crystal, space group, case, expt., theory, remark, result
BaCaZn2Bi2H2, Pm, 2 + 2 superlattice, -, GGA-PBEsol, -, hole effective mass (harmonic mean over directions) 0.079 m0
SrMg2As2, I4/mmm, -, -, GGA-PBEsol, doubtful: the gap is so narrow that the bands may be inverted, hole effective mass (harmonic mean over directions) 0.384 m0
KNaCu2Se2, P-3m1, -, -, TASK, -, hole effective mass (harmonic mean over directions) 0.289 m0
SrAsH, R3m, -, -, GLLB-SC, -, hole effective mass (harmonic mean over directions) 0.339 m0
Cu2InAlS2TeSe, P1, 3 + 3 superlattice, -, r²SCAN, -, hole effective mass (harmonic mean over directions) 0.433 m0
Rh2PtTi2Al2, R3m, 1 + 1 superlattice, -, r²SCAN, -, hole effective mass (harmonic mean over directions) 1.079 m0
In3Ga3P4As2, C222, 2 + 2 superlattice, -, r²SCAN, -, hole effective mass (harmonic mean over directions) 0.175 m0
AgAuAl2S4, P3m1, 2 + 2 superlattice, -, r²SCAN, doubtful, hole effective mass (harmonic mean over directions) 1.209 m0
CsRbMgCdSb2, Pmm2, 1 + 1 superlattice, -, HSEsol, -, hole effective mass (harmonic mean over directions) 0.379 m0; G_Hill 12.78 GPa; polycrystalline Young's modulus (Hill) 31.88 GPa; highest phonon frequency at q = 0 for the cell used in the calculation 235.3 cm⁻¹; Poisson's ratio (Hill) 0.247; aggregate compressional wave velocity VP 2.807 km s⁻¹
tetragonal BaO2, I4/mmm, -, -, GGA-PBEsol, doubtful: it relaxed to a cell whose proportions differ from the given one's by over 8%, hole effective mass (harmonic mean over directions) 2.812 m0
Ga4TeSeS2, P3m1, 2 + 2 superlattice, -, optPBE-vdW, -, hole effective mass (harmonic mean over directions) 0.271 m0
AlGaN2, P3m1, 3 + 3 superlattice, -, LDA, -, hole effective mass (harmonic mean over directions) 0.692 m0
cesium tin iodide, R3m, -, -, GGA-PBEsol, "doubtful: the k-mesh, or the interpolation on it, may be too coarse", hole effective mass (harmonic mean over directions) 0.065 m0
HZO, P21, 2 + 2 superlattice, -, HSE, doubtful, hole effective mass (harmonic mean over directions) 2.707 m0
Li2Au2SeS, Amm2, 1 + 1 superlattice, -, rSCAN, -, hole effective mass (harmonic mean over directions) 0.491 m0
sphalerite (zinc sulfide), -, -, "hole mass 0.59 m_e (zincblende, 300 K)", LDA, -, hole effective mass (harmonic mean over directions) 0.326 m0
CdHgC2N4, R-3m, 1 + 1 superlattice, -, MS-PBEl, doubtful, hole effective mass (harmonic mean over directions) 0.663 m0
Ag2ScAlO4, P2/m, 1 + 1 superlattice, -, LDA, -, hole effective mass (harmonic mean over directions) 0.879 m0
BaSrC4, Cm, 1 + 1 superlattice, -, GGA-PBEsol, doubtful, hole effective mass (harmonic mean over directions) 2.721 m0
YLuH2ClI3, P3m1, 2 + 2 superlattice, -, r2SCAN+rVV10, -, hole effective mass (harmonic mean over directions) 1.408 m0
Sr2CaMgCd2Sb2As2, Cm, -, -, r²SCAN, -, hole effective mass (harmonic mean over directions) 0.199 m0
BaPbZn2Sb2F2, P4mm, 1 + 1 superlattice, -, r²SCAN, doubtful: the gap is so narrow that the bands may be inverted, hole effective mass (harmonic mean over directions) 0.442 m0
Sr6SnSiO2, P4/mmm, 1 + 1 superlattice, -, HSE, doubtful: the gap is so narrow that the bands may be inverted, hole effective mass (harmonic mean over directions) 0.059 m0
Sn2Ge2SeSTe2, Pm, -, -, rev-vdW-DF2, -, hole effective mass (harmonic mean over directions) 0.225 m0
Cs2BiSbS4, R3m, 1 + 1 superlattice, -, GGA-PBEsol, -, hole effective mass (harmonic mean over directions) 2.102 m0
BeAl2Te4, I-4, -, -, GGA-PBEsol, -, hole effective mass (harmonic mean over directions) 0.294 m0
Mg2Cd2Hg2S4TeSe, Cm, 1 + 1 superlattice, -, GGA-PBEsol, -, hole effective mass (harmonic mean over directions) 0.233 m0
NaRhSe2, R-3m, -, -, LAK, -, hole effective mass (harmonic mean over directions) 1.742 m0
CaMgSn2O6, Amm2, 1 + 1 superlattice, -, HSE, -, hole effective mass (harmonic mean over directions) 2.261 m0
KBaSb, P63/mmc, -, -, vdW-DF-C09, -, hole effective mass (harmonic mean over directions) 0.153 m0; G_Hill 15.73 GPa; polycrystalline Young's modulus (Hill) 39.56 GPa; elastic modulus C11 49.52 GPa; elastic modulus C12 26.74 GPa; elastic modulus C13 9.24 GPa
bismuth niobate, P2/c, -, -, GGA-PBEsol, -, hole effective mass (harmonic mean over directions) 0.887 m0
wurtzite gallium nitride, -, -, "hole mass 0.6 m_e (hexagonal, 298 K)", LDA, -, hole effective mass (harmonic mean over directions) 0.406 m0